First-principles data

a test of r2SCAN+U's magnetic order (no splitting calculated) gives tavorite FLiNiO$_{4}$S an average altermagnetic splitting ⟨ΔE⟩ from HSE06 of 0.000 eV.
a study of an altermagnet's splitting in HSE06 (with r2SCAN's k-mesh correction) predicts that hollandite-type MnO$_{2}$ has an average altermagnetic splitting ⟨ΔE⟩ from HSE06 of 0.083 eV.
a study of an altermagnet's splitting in HSE06 (with r2SCAN+U's k-mesh correction) predicts that Cl$_{3}$CuNi (#36) (remark: from a coarse k-mesh) has an average altermagnetic splitting ⟨ΔE⟩ from HSE06 of 0.008 eV.
a test of r2SCAN's magnetic order (no splitting calculated) gives Cr$_{2}$O$_{6}$Re (#136) an average altermagnetic splitting ⟨ΔE⟩ from HSE06 of 0.000 eV.
a test of r2SCAN's magnetic order (no splitting calculated) gives Cr$_{2}$S$_{3}$ (#167) an average altermagnetic splitting ⟨ΔE⟩ from HSE06 of 0.000 eV.
a test of r2SCAN+U's magnetic order (no splitting calculated) gives FOV (#31) an average altermagnetic splitting ⟨ΔE⟩ from HSE06 of 0.000 eV.
a test of r2SCAN's magnetic order (no splitting calculated) gives BaCeFeO$_{6}$Sr (#119) an average altermagnetic splitting ⟨ΔE⟩ from HSE06 of 0.000 eV.
a test of r2SCAN+U's magnetic order (no splitting calculated) gives K$_{2}$Co(SeO$_{4}$)$_{2}$·2H$_{2}$O (#2) an average altermagnetic splitting ⟨ΔE⟩ from HSE06 of 0.000 eV.
a test of r2SCAN's magnetic order (no splitting calculated) predicts that Mn2TlSbTe (I41md) has an average altermagnetic splitting ⟨ΔE⟩ from HSE06 of 0.000 eV.
a test of r2SCAN+U+rVV10's magnetic order (no splitting calculated) gives Br$_{3}$NiRb (#194) an average altermagnetic splitting ⟨ΔE⟩ from HSE06 of 0.000 eV.
a study of an altermagnet's splitting in HSE06 (with r2SCAN's k-mesh correction) gives AuBaO$_{5}$Ru (#63) an average altermagnetic splitting ⟨ΔE⟩ from HSE06 of 0.022 eV.
a test of r2SCAN+U+rVV10's magnetic order (no splitting calculated) predicts that CsVI3 (P63/mmc) has an average altermagnetic splitting ⟨ΔE⟩ from HSE06 of 0.000 eV.
a study of an altermagnet's splitting in HSE06 (with r2SCAN+rVV10's k-mesh correction) predicts that MgMn3Te4 (Fdd2) (remark: from a coarse k-mesh) has an average altermagnetic splitting ⟨ΔE⟩ from HSE06 of 0.136 eV.
a test of r2SCAN+U's magnetic order (no splitting calculated) gives TiOF (P21/c) an average altermagnetic splitting ⟨ΔE⟩ from HSE06 of 0.000 eV.
a study of an altermagnet's splitting in HSE06 (with r2SCAN+U's k-mesh correction) predicts that CoO$_{4}$P (#20) (remark: from a coarse k-mesh) has an average altermagnetic splitting ⟨ΔE⟩ from HSE06 of 0.035 eV.
a study of an altermagnet's splitting in HSE06 (with r2SCAN's k-mesh correction) gives CuIMnS (#9) (remark: from a coarse k-mesh) an average altermagnetic splitting ⟨ΔE⟩ from HSE06 of 0.061 eV.
a study of an altermagnet's splitting in HSE06 (with r2SCAN's k-mesh correction) predicts that F$_{6}$MnTc (#13) has an average altermagnetic splitting ⟨ΔE⟩ from HSE06 of 0.011 eV.
a study of an altermagnet's splitting in HSE06 (with r2SCAN+U's k-mesh correction) predicts that CoCrO$_{5}$P (#15) has an average altermagnetic splitting ⟨ΔE⟩ from HSE06 of 0.092 eV.
a study of an altermagnet's splitting in HSE06 (with r2SCAN's k-mesh correction) gives CoFeO$_{5}$V (#15) (remark: from a coarse k-mesh) an average altermagnetic splitting ⟨ΔE⟩ from HSE06 of 0.097 eV.
a test of r2SCAN+rVV10's magnetic order (no splitting calculated) gives BaRu2O6 (P-31m) an average altermagnetic splitting ⟨ΔE⟩ from HSE06 of 0.000 eV.
a study of an altermagnet's splitting in HSE06 (with r2SCAN's k-mesh correction) gives Mn2(CO3)F2 (C2) an average altermagnetic splitting ⟨ΔE⟩ from HSE06 of 0.055 eV.
a test of r2SCAN+U's magnetic order (no splitting calculated) gives Ba$_{2}$NiO$_{6}$Ta (#225) an average altermagnetic splitting ⟨ΔE⟩ from HSE06 of 0.000 eV.
a test of r2SCAN+rVV10's magnetic order (no splitting calculated) predicts that AgCl$_{5}$HgNa (#9) has an average altermagnetic splitting ⟨ΔE⟩ from HSE06 of 0.000 eV.
a test of r2SCAN+rVV10's magnetic order (no splitting calculated) gives BaMnSbF (P4/nmm) an average altermagnetic splitting ⟨ΔE⟩ from HSE06 of 0.000 eV.